uncovered, distorted (100) face of TaN in its cubic phase, surface Ta atom (bonded to 5 N, and to 2 C of the adsorbate; 0.7 Å below the adsorbate-free surface's top heavy atom) beside intact adsorbed CoCp2, adsorbed at a surface density of 0.65 × 10¹⁴ per cm² | PBEsol ΔSCF on r2SCAN+rVV10 geometries (remark: its lab check passed, but had no case like this; the thin slab distorts; the surface is metastable, as it has a lower form; partly dissociated, with a bond stretched by over 18%; the slab is probably too thin, so it may be 0.4 eV off) | XPS chemical shift of Ta 4f7/2 from the substrate component -0.13 eV